Simulation summary

r2SCAN+rVV10 gives TaCl5 on the clean Ta-terminated (0001) surface of θ-TaN (not dissociated, surface concentration 1.12E14 cm-2) (remark: partly dissociated, with a bond stretched by over 18%; the surface is metastable, as it has a lower form; at best metastable, as a reacted form is lower in r2SCAN+rVV10) a distortion energy of the surface on adsorption of 0.22 eV, an energy cost of distorting the adsorbate from its free geometry to its adsorbed geometry of 3.35 eV, an interaction energy of the deformed adsorbate and surface of -8.78 eV, a non-local dispersion part of the adsorption energy of -0.90 eV, a zero-point vibrational energy difference upon adsorption of 0.01 eV and a highest harmonic wavenumber of the adsorbate of 335 cm^-1.
LC-ωPBE-D3(BJ)/SMD//B3LYP-D4 predicts that the attack of aqueous HF2⁻ on the SiGeSn cluster model Si(SiH3)(SnH3)(OH)-SiH3 with cleavage of the Si–Si bond (3 additional explicit water molecules, 1 M etchant, associative mechanism) (remark: this method missed its lab check) has an activation free energy at 25 °C (largest rise from the reactants or any earlier minimum) of 91.0 kJ/mol and a log10 of the Eyring rate constant per bond (s⁻¹) at 25 °C and 1 M etchant of -3.1.
HSE06-D3(BJ)//r2SCAN+rVV10 predicts that the ligand transfer F* + Al(C2H5)3 → C2H5* + AlF(C2H5)2, which hands C2H5 to a top Hf atom (originally bonded to 6 F) on (100)-oriented HfF4 surface (1.52 nm² supercell) (remark: not checked against measurements) has an adsorption energy before reaction (negative if bound) of -1.64 eV, an energy of reaction between the separated reactants and the separated products of 0.07 eV, an energy of the adsorbed product state with respect to the separated reactants of -1.87 eV, a product desorption energy of 1.95 eV and a reaction energy ΔE = E(separated products) − E(separated reactants), lowest-energy surface structure found of -0.04 eV.
ωB97M-V/SMD//B3LYP-D4 gives the aqueous oxidation of the Ge-Te bond of GeH2(OH)-TeGeH3 (a cluster model of GeTe) by Br2 (3 further explicit waters, etchant at 1 mol/L, multistep oxidation) (remark: this method missed its lab check; the change with temperature is unreliable) an activation free energy at 80 °C (largest rise from the reactants or any earlier minimum) of 40.0 kJ/mol and a log10 of the Eyring rate constant per bond (s⁻¹) at 80 °C and 1 M etchant of 6.9.
ωB97M-V/C-PCM//B3LYP-D4 predicts that the SiH2-Si + HF reaction in water (Si–Si cleavage, (100)-like edge of the H-capped Si10 cage) (3 additional explicit water molecules, 1 M etchant, associative mechanism) (remark: this method missed its lab check; the change with temperature is unreliable; rough, as its top isn't a saddle) has a log10 of the Eyring rate constant per bond (s⁻¹) at 80 °C and 1 M etchant of -5.8.
optB86b-vdW on r2SCAN geometries gives Pt migration by the vacancy mechanism in RhAl (space group Pm-3m) (on Al's site, paired with a vacancy of Al) (remark: the same calculation in r2SCAN missed its lab check; an upper bound) a Q at fixed vacancy concentration of 2.48 eV.
rev-vdW-DF2 gives the band of the scissor of GeH2 bonded to two Ge (mixed with the scissor of GeH2 bonded to Ge; one mode per cell) at the reacting site after the step Ge2H6(g) → Ge2H5* + H* (at the two atoms of one dimer (bare Si and bare Ge)) on clean Si(001)-2×1 (2.4 nm² cell) (remark: not checked against measurements; the product may have lower forms) an IR band intensity per simulation cell (electric field along the surface normal) of 42 km/mol.
rev-vdW-DF2 with HSE06 band edges predicts that an Au_i center in cristobalite-like GeSe2 (space group I-42d) (using elemental reference phases for the atomic chemical potentials) (remark: a lower state may be missing; not checked against measurements) has a defect formation energy E^f for a mid-gap Fermi level of 0.63 eV and a favoured charge state with the Fermi energy at the middle of the band gap of 1 e.
HSE06 gives As on Ge's site next to C on Ge's site in diamond-cubic Ge (space group Fd-3m) (net spin 0 μB at charge +1 and 1 μB at charge 0) (remark: the pair isn't bound at some charges) a charge-state transition level (+1/0) referenced to the VBM of 0.41 eV and a charge-state transition level (+1/0) under the CBM of 0.38 eV.
RPBE//rev-vdW-DF2 predicts that the decomposition C2H5* → CH3* + CH2* on MoSi2(110) (tetragonal, Mo/Si-terminated) (remark: not checked against measurements) has a reaction energy E_rxn, non-interacting separate adsorbates of 0.20 eV.
r2SCAN+rVV10 gives polar orthorhombic (Pca21) Hf0.5Zr0.5O2 with Ti on 12.5% of the cation sites (film orientation (001), -2% biaxial strain, Hf14Zr14Ti4O64 simulation cell, one quasi-random structure) a mean Bader charge on Ti atoms of 2.36 e, a mean Bader charge on Hf atoms of 2.72 e, a mean Bader charge on Zr atoms of 2.69 e and a mean Bader charge on O atoms of -1.33 e.
TASK on r2SCAN geometries gives GaAlAs2 (P-4m2) with Si on 3.12% of the As sites (6.8×10²⁰ cm⁻³) (ordered alloy, periodic array of neutral dopants, at the undoped r2SCAN lattice, no spin-orbit coupling) (remark: not checked against measurements) a valence-band shift ΔEv relative to the undoped crystal, aligned at the host cores of 0.136 eV, a Bloch character retained by the valence band edge of 93 %, a Si share of the VB edge of 5.6 %, a dopant-induced CB edge shift (host-core reference) of 0.063 eV, an unfolded spectral weight of the conduction band minimum of 98 % and an atom-projected weight of Si at the conduction band edge EC of 0.4 %.
rev-vdW-DF2 predicts that Si3H8* → SiH3SiH2SiH2* + H* on Si-terminated PtSi(011) (b < a < c) with 15.8 Si nm⁻² preadsorbed (supercell area of 1.58 nm²) (remark: this method missed its lab check on clean surfaces' barriers; the surface itself rearranges; the layer rearranges into a lower form than its reference; an adsorbed state may be short-lived; the search may have missed a lower arrangement of the layer) has a reverse barrier referenced to the products adsorbed separately of 2.07 eV.
HSE06 predicts that a La_Al-Ge_Al pair in alpha-Al2O3 (space group R-3c) (charge 0, spin 1/2, about C1 symmetry, nucleus: Al with 6 O at 1.80 to 2.01 Å, 3.03 Å from the atom with the most spin) (remark: this charge is never the stable one; the isotropic part lacks core polarization) has a ²⁷Al isotropic hyperfine coupling constant of -4.00 MHz and a b(²⁷Al) = (A∥ − A_iso)/2 of 0.47 MHz.
G0W0@ωB97X-D3(BJ)//ωB97X-D3(BJ) gives gaseous ZnMe2(PMe3) (name: dimethyl(trimethylphosphine)zinc) (remark: not checked against measurements) a binding energy of occupied level 14, counted from the highest, with levels of like energy grouped of 18.2 eV, a binding energy of occupied level 15, counted from the highest, with levels of like energy grouped of 20.8 eV, a binding energy of occupied level 16, counted from the highest, with levels of like energy grouped of 23.0 eV and a binding energy of occupied level 17, counted from the highest, with levels of like energy grouped of 24.7 eV.
RPBE on rescaled r2SCAN geometries predicts that the Al_Rh + N_i defect complex in Rh (space group Fm-3m) (108-site supercell, pair separation 2.08 Å, 4 common host neighbors, N coordinated by 5 Rh) (remark: not checked against measurements) has a binding energy (positive for attraction) of -0.121 eV.